| Crystal | Space group | System | Theory | Remark | Result |
|---|---|---|---|---|---|
| periclase (MgO) | - | Sc atom occupying a Mg lattice site (ScMg), N↑ − N↓ equivalent to 0 μB at q = +1 and 1 μB at q = 0 | r²SCAN + one-dimensional multiphonon theory with HSE06 coupling | from an extrapolated curve; other routes probably dominate; such values missed their lab check badly, and real capture can be far faster | direct multiphonon capture cross-section at 300 K (electron capture at charge +1) 2.3e-19 cm² |
| reaction SiCl4* → SiCl3* + Cl* on Ni-terminated δ-Ni2Si(100) (axes b < a < c) precovered with 5.7 Cl per nm² | - | lateral cell area: 1.05 nm² | harmonic transition-state theory on RPBE//rev-vdW-DF2 | any barrier to entering the layer is left out; DFT didn't follow the whole path; may be too fast, as any rise to the separated fragments isn't counted | log10 of the reaction probability per collision from the gas (300 °C, if the layer doesn't block it) -18.2 |
| fifth transition state in the aqueous cleavage of the Si-O bond of SiF3-OAl(OH)3⁻ (a cluster model of a silicate of Al) by H3PO4 | - | 3 further explicit waters, etchant at 1 mol/L, associative path; at this point: Si-O breaks | B3LYP-D4/C-PCM | - | Si-O distance (bond to the leaving group) 2.558 Å; magnitude of the imaginary frequency 58 cm-1 |
| Si_2Ge≡Ge• dangling bond with added F, near the SiO2/relaxed Si0.5Ge0.5(001) interface | - | Si0.5Ge0.5 side of interface 1, d = 0.9 Å | r2SCAN | one site in one model; the site was built around H, so may be tight; a lower structure may be missing; not checked against measurements | binding energy (positive if bound) relative to interstitial F 8.8 Å into the Si0.5Ge0.5 (Fermi level at the VBM of Si0.5Ge0.5) 1.90 eV; binding energy (positive if bound) relative to interstitial F 8.8 Å into the Si0.5Ge0.5 (Fermi level at mid-gap of Si0.5Ge0.5) 1.90 eV; binding energy (positive if bound) relative to interstitial F 8.8 Å into the Si0.5Ge0.5 (Fermi level at the CBM of Si0.5Ge0.5) 1.31 eV |
| MoF6 adsorbed on fluorinated bixbyite In2O3(111) with 3.4 bridging F per nm² | - | coverage 0.56 per nm², reacted: split into MoOF5 (with O from the surface, on In) and F (on In), 1 Mo-F bond opened | RPBE-D3//r²SCAN+rVV10 | not checked against measurements; other products may be lower | reactive adsorption energy from the gas (negative if exothermic) -1.85 eV |
| Al2O3 on arsenic-terminated (001) In0.5Ga0.5As | - | Al atom (bonded to 1 F at 1.74 Å, 4 O at 1.91 to 2.19 Å and 1 As at 2.66 Å; bonded to the added F; 1.2 Å into the amorphous Al2O3 from the interface) at an As dangling bond (backed by one Al, one Ga and one In) with added F (charge -1; spin moment 1 μB; 0.3 Å into the In0.5Ga0.5As from the interface) in a stack | r²SCAN ΔSCF on HSE06 geometries | atoms' shifts narrowly missed their lab check; one small model of the interface; the alloy is an ordered stand-in; the mean of any spin-split line; the passivant doesn't stay bonded at the defect; the defect has rebonded away from its first site; the frozen core made Al's shifts 12% off in test molecules | core-level Al 2p binding-energy shift (relative to the same atom without the defect) -0.69 eV |
| tetragonal HfSiO4 | I41/amd | F-F pair (FO–FO), charge +1, spin 1/2, about C2 symmetry, nucleus: O with 1 Si at 1.63 Å and 2 Hf at 2.13 to 2.31 Å, 3.22 Å from the atom with the most spin, mean of 2 alike | r²SCAN on HSE06 geometries | this charge is never the stable one | net spin on the atom (in its Voronoi cell) 0.014 electrons |
| amorphous-phase Nb2O5 | - | one H2O molecule, saddle point at a single cell's diffusion bottleneck, whose center is 1.68 Å from the closest atom of the guest-free glass, closest contact d(H–O) = 1.69 Å | r²SCAN+rVV10 | a learned potential made the glass; bonds of the glass change; for the intact gas, which may also react with the glass; what the saddle joins is unconfirmed; the barrier is only a lower bound for its path; one of the path's saddles is unconfirmed, so the barrier may be too low; a lower path may be missing | harmonic wavenumber of the guest with the glass held still (highest mode) 3550 cm-1; harmonic wavenumber of the guest with the glass held still (2nd highest mode) 3330 cm-1; harmonic wavenumber of the guest with the glass held still (3rd highest mode) 1580 cm-1; harmonic wavenumber of the guest with the glass held still (4th highest mode) 920 cm-1; harmonic wavenumber of the guest with the glass held still (5th highest mode) 720 cm-1; harmonic wavenumber of the guest with the glass held still (6th highest mode) 460 cm-1 |
| single Ta atom on suspended monolayer h-BN with a B monovacancy, 4% biaxial tension applied | - | - | r²SCAN+rVV10 | this method missed its lab check | binding energy (at its deepest site, against the free atom, positive if bound) 12.15 eV; energy relative to the free atom (at the transition state for passing through) -11.91 eV; energy relative to bulk Ta (at its deepest site) -3.84 eV; energy relative to bulk Ta (at the transition state for passing through) -3.60 eV; energy relative to an adatom on the pristine sheet (at its deepest site) -11.02 eV; energy relative to an adatom on the pristine sheet (at the transition state for passing through) -10.79 eV |
| gas-phase dissociative ionization e⁻ + Ge(dmae)2 → Ge(dmae) + dmae⁺ (rearranged) + 2 e⁻ | - | dmae: 2-dimethylaminoethoxo | PBE0-D3(BJ)//ωB97X-D3(BJ) | not checked against measurements | thermochemical threshold energy at 0 K 8.73 eV |
| reaction RuCl2(CO)3* → RuCl2(CO)2* + CO* on Ru/Si-terminated CsCl-type RuSi(110) precovered with 5.1 Cl per nm² | - | lateral cell area: 0.97 nm² | harmonic transition-state theory on RPBE//rev-vdW-DF2 | the saddle has no imaginary mode on a rigid slab; the layer rearranges into a higher form than its reference, and a lower one may exist; may be too fast, as any rise to the separated fragments isn't counted | log10 of the reaction probability per collision from the gas (300 °C, if the layer doesn't block it) -18.4 |
| an O vacancy holding one H in amorphous InGaZnO4 (cooled at 270 K/ps) | - | - | HSE06 | a learned potential made the glass; not checked against measurements; the RPA puts such levels lower in energy; some of its traps are shallow in r2SCAN, and may ionise in a larger cell; leaves out sites that trap nothing; at some sites another trap is over 1 eV lower | standard deviation over sites of the transition level (+1/-1) 0.35 eV; standard deviation over sites of the transition level (+1/-1, after any downhill hop at each charge) 0.30 eV |